{"formula": "O diffusion along the (11-24)[1-100] symmetric tilt grain boundary in hcp Ru", "xc": "r2SCAN meta-GGA", "remark": "this method missed its lab check", "activation energy including any defect formation (along [1-100]) [eV]": 1.33, "activation energy including any defect formation (along [22-4-3]) [eV]": 1.30, "activation energy in the easiest direction minus the bulk's [eV]": 0.17, "activation energy in the easiest direction minus the bulk's, plus the segregation energy [eV]": -1.79}
{"formula": "Al diffusion along the Σ11 [1-10] symmetric tilt boundary with a (113) boundary plane in fcc Ir", "xc": "r2SCAN meta-GGA", "remark": "this method missed its lab check", "activation energy including any defect formation (along [1-10]) [eV]": 2.64, "activation energy including any defect formation (along [33-2]) [eV]": 3.81, "activation energy in the easiest direction minus the bulk's [eV]": -1.47, "activation energy in the easiest direction minus the bulk's, plus the segregation energy [eV]": -1.68}